Nb5Se2S2 (C2/m, no. 12) by phonons alone in PBEsol, at 300 K -> 300 K mean free path of conduction electrons 3.4 nm
Gd3ScO6 (Cmc21), (221) surface by r²SCAN -> specific surface energy 1.1 J/m²
Ni2NaIO6 (R-3, no. 148), temperature: 300, mass of: Na, mass: 4.0 by Boltzmann equation in r²SCAN+U, with Na's mass set to 4 (remark: without scattering by spins) -> directionally averaged κL at room temperature from the r2SCAN+U phonon BTE with one element's mass altered 12.86 W/(m·K), maximum directional κ_lat at room temperature from the phonon BTE with r²SCAN+U force constants and an artificial mass for one element 18.79 W/(m·K), minimum over directions of the lattice thermal conductivity κl at room temperature from r2SCAN+U Boltzmann transport with mass substitution on one element 0.99 W/(m·K), max/min anisotropy of κ_lat at room temperature from the r2SCAN+U phonon BTE with mass substitution on one element 19.02, mean lattice thermal conductivity κl at room temperature with all elements monoisotopic and one assigned a different mass (Boltzmann transport, r2SCAN with a Hubbard U) 12.98 W/(m·K), lattice thermal conductivity along the a axis at room temperature from the Boltzmann transport equation using r²SCAN+U, with the mass of one element altered 18.79 W/(m·K)
MgCaBa (I4/mmm, no. 139) by r²SCAN -> volume 45 Å³ per atom
Sr(N3)2 (Fddd) by r²SCAN -> computed energy band gap 4.1 eV
Ni2SrGe (P6_3/mmc, no. 194) by phonons alone in r²SCAN, at 300 K -> electronic mean free path ℓ at room temperature from r²SCAN, with any spin–orbit coupling correction included 9.7 nm, phonon-limited electrical resistivity at room temperature 11.50 μΩ-cm
GaBiSe3 (P2_1/m, no. 11) by r²SCAN+rVV10 -> mass per unit volume 5.90 g cm⁻³, energy relative to competing phases 52 meV per atom, energy of cohesion 3.25 eV/atom
Ho6CaSe8 (Fm-3m, no. 225) by r²SCAN -> mass per unit volume 7.44 g cm⁻³, energy relative to competing phases 17 meV per atom, total density of states (TDOS) at EF 0.24 per eV per atom
Ca3CdTe4 (P-43m), (211) surface by r²SCAN+rVV10 -> specific surface energy 0.5 J/m²
GeSiTe3 (P-1, no. 2) by r²SCAN -> compression modulus 8 GPa
NbTi2O6 (P-31m, no. 162) by r²SCAN+rVV10, from the Fermi surface -> average plasma frequency ωp 1.79 eV
monoclinic ScOF by PBE0 -> computed direct gap Eg^dir 7.36 eV, mass per unit volume 3.87 g cm⁻³, energy relative to competing phases -12 meV per atom